corundum (aluminium oxide), Au dopant on an Al site (Au_Al), charge +2, no free-carrier scattering, 1e20 defects/cm³, averaged over directions
functional: HSE06 (partly with r2SCAN force constants) + T-matrix and Boltzmann transport
remark: the same calculation in r2SCAN missed its lab check on dopants that give free carriers; the defect's scattering is probably a little low; may not be converged in the phonon mesh
phononic thermal conductivity kph at 200 K: 35.4 W m-1 K-1
phononic thermal conductivity kph at 400 K: 18.5 W m-1 K-1
phononic thermal conductivity kph at 600 K: 13.1 W m-1 K-1

4H-silicon carbide (space group P6₃mc), Cd dopant on a Si site (Cd_Si), 4H polytype, hexagonal (h) Si site, charge -2, no free-carrier scattering, 1e20 defects/cm³, averaged over directions
functional: HSE06 (partly with r2SCAN force constants) + T-matrix and Boltzmann transport
remark: the same calculation in r2SCAN missed its lab check on dopants that give free carriers; the defect's scattering is probably a little low; from a small supercell, whose images affect the defect strongly
phononic thermal conductivity kph at 200 K: 249 W m-1 K-1
phononic thermal conductivity kph at 400 K: 130 W m-1 K-1
phononic thermal conductivity kph at 600 K: 92.1 W m-1 K-1

ZnInGaO4 (space group R3m), Zr on In's site, ordered model, charge +1, no free-carrier scattering, 1e20 defects/cm³, averaged over directions
functional: PBEsol (partly with r2SCAN force constants) + T-matrix and Boltzmann transport
remark: the same calculation in r2SCAN missed its lab check on dopants that give free carriers; the defect's scattering is probably a little low; the change in the bonds probably reaches beyond the atoms calculated; the real, disordered material conducts heat much less well
phononic thermal conductivity kph at 200 K: 37.8 W m-1 K-1
phononic thermal conductivity kph at 400 K: 15.6 W m-1 K-1
phononic thermal conductivity kph at 600 K: 9.77 W m-1 K-1

carbon (space group Fd-3m), substitutional Ni (Ni_C), charge -1, 3 unpaired electrons, no free-carrier scattering, 1e20 defects/cm³
functional: PBEsol (partly with r2SCAN force constants) + T-matrix and Boltzmann transport
remark: the same calculation in r2SCAN missed its lab check on dopants that give free carriers; leaves out scattering by the defect's spin or reorientation; from a small supercell, whose images affect the defect strongly
phononic thermal conductivity kph at 200 K: 1020 W m-1 K-1
phononic thermal conductivity kph at 400 K: 524 W m-1 K-1
phononic thermal conductivity kph at 600 K: 440 W m-1 K-1